Calculated properties

With GAM, we obtain for SrCa3Ag6In2 [Pm] a density of states N(E) averaged over approximately E_F ± 0.4 eV of 0.531 states/eV per atom and a mixing enthalpy with respect to Cm Sr2Ag3In and Cm Ca2Ag3In of 4.367 meV/atom.
Calculations on hcp magnesium with r2SCAN+D4 yield a density of states N(E) averaged over approximately E_F ± 0.4 eV of 0.342 states/eV per atom.
With OFR2, we obtain for Ta6SeS [Pm-3] a density of states N(E) averaged over approximately E_F ± 0.4 eV of 0.487 states/eV per atom.
With vdW-DF2, we obtain for Sc6In3PN2 [C2/m] a density of states N(E) averaged over approximately E_F ± 0.4 eV of 0.482 states/eV per atom.
Calculations on SrPd3Au2 [Cmmm] with r2SCAN (remark: doubtful: the average over energy may be far from the value at the Fermi level itself, and can even change the other way) yield a density of states N(E) averaged over approximately E_F ± 0.4 eV of 0.550 states/eV per atom.
Calculations on Zr4PN3 [Pm-3m] with PBEsol yield a density of states N(E) averaged over approximately E_F ± 0.4 eV of 0.370 states/eV per atom, a G_Hill of 131.0 GPa, an isotropic Young's modulus in the Voigt–Reuss–Hill (VRH) scheme of 326.8 GPa, a Γ-point frequency of the computational cell's topmost phonon branch of 537.7 cm^-1, a mixing enthalpy with respect to Fm-3m ZrP and Fm-3m ZrN of 328.1 meV/atom and a ν (Hill average) of 0.248.
With PBEsol, we obtain for Hf4SiGe3 [Pm] a density of states N(E) averaged over approximately E_F ± 0.4 eV of 0.271 states/eV per atom, a G_Hill of 81.33 GPa, an isotropic Young's modulus in the Voigt–Reuss–Hill (VRH) scheme of 205.6 GPa, a Γ-point frequency of the computational cell's topmost phonon branch of 352.5 cm^-1, a mixing enthalpy with respect to Pnma HfGe and Pnma HfSi of 5.006 meV/atom and a ν (Hill average) of 0.264.
Calculations on CaY2Zn2Au [I4mm] with HSE06 yield a density of states N(E) averaged over approximately E_F ± 0.4 eV of 0.546 states/eV per atom.